α-cristobalite SiO2(101) with 4.9 single silanols per nm², C atom (in C2H6GaO3; bonded to 3 H and O) of the adsorbed product of the step O-GaMe2* + O3 → O-GaMe(OOOMe)* (earlier: GaMe3 binds at O-H and loses Me as CH4), coverage 0.61 per nm² by r2SCAN ΔSCF on r2SCAN+rVV10 geometries (remark: its lab check passed, but had no case like this; the product may have lower forms) -> EB(C 1s) (adsorbate-free surface E_vac = 0, calibrated to one experimental line) 291.53 eV
clean m-HfO₂(001), C atom (in C10H30N5Ta; bonded to 3 H and N; one of 10 alike) of reacted Ta(NMe2)5 (split into C8H24N4Ta (on Hf and O) and C2H6N (on Hf)), at a coverage of 0.95/nm² by r2SCAN ΔSCF on r2SCAN+rVV10 geometries (remark: its lab check passed, but had no case like this; the surface is metastable, as it has a lower form; includes a rearrangement of the slab; other products may be lower) -> EB(C 1s) (adsorbate-free surface E_vac = 0, calibrated to one experimental line) 290.59 eV